1. monoclinic Ca$_{5}$Pd$_{2}$ (C2/c, No. 15): DFT-r2SCAN plasma energy 2.73 eV, RMS Fermi velocity 3.81 ×10⁵ m/s, resistivity–mean free path product (ρλ) 27.1 ×10⁻¹⁶ Ω m², ħω_p,min 2.36 eV, ω$_{p}$,max 3.08 eV, figure of merit ρλ along the optimal transport axis 22.6 ×10⁻¹⁶ Ω m²
2. tetragonal Al$_{2}$Pd$_{2}$Sr (P4/nmm, No. 129): DFT-r2SCAN Sr-4d N(E$_{F}$) per eV per Sr atom 0.48, Pd-4d N(E$_{F}$) per eV per Pd atom 0.21, Al-3p N(E$_{F}$) per eV per Al atom 0.59
3. alpha-potassium bifluoride (I4/mcm, No. 140): DFT-r2SCAN average QTAIM charge of K 0.90 e, average QTAIM charge of H 0.73 e, average QTAIM charge of F -0.81 e
4. Ca6PtAg (Amm2): DFT-r2SCAN n(Pt 5d) per atom summed over filled states 9.5, normalized first moment of the occupied Pt 5d projected density of states about E$_{F}$ -3.14 eV, n(Ag 4d) per atom summed over filled states 9.9, normalized first moment of the occupied Ag 4d projected density of states about E$_{F}$ -5.19 eV
5. monoclinic Na$_{2}$P$_{2}$S$_{6}$Tl$_{2}$ (C2/m, No. 12): r²SCAN+rVV10 shortest P–S distance 2.02 Å, shortest Na–S distance 2.83 Å, shortest Tl–S distance 3.15 Å
6. monoclinic B$_{18}$CScSi$_{4}$ (C2/m, No. 12): r²SCAN + SOC spin splitting ΔE$_{VB}$ 0.00 meV, α (VB spin splitting) 0.00 eV Å, energy separation of the spin-split conduction bands 0.00 meV, spin-splitting strength α in the conduction band 0.00 eV Å
7. NiPd2S2 (Ibam): DFT-r2SCAN hyperbolic window width 0.00 eV, average interband ε₂ between 800 and 2500 nm 36
8. cubic GaRu$_{2}$Sc (Fm$\bar{3}$m, No. 225): DFT-r2SCAN n(Ga 4p) per atom summed over filled states 2.2, normalized first moment of the occupied Ga 4p projected density of states about E$_{F}$ -3.13 eV
9. Y2Hf4Al3C3 (C2/c): DFT-r2SCAN calculated E$_{g}$^SOC 0.00 eV
10. UIClF (R3m): r²SCAN+rVV10 shifted to the HSE06 gap ordinary refractive index at 589 nm 2.09, RI at 589 nm (along c) 2.02
11. triclinic C$_{2}$H$_{6}$N$_{8}$O$_{3}$ (P$\bar{1}$, No. 2): r²SCAN+rVV10 shortest H–N distance 1.01 Å, shortest O–N distance 1.22 Å, NN N–N separation 1.32 Å, shortest C–N distance 1.33 Å
12. RaMg3Pb2 (C2/m): DFT-r2SCAN atomic volume 31.1 Å^3/atom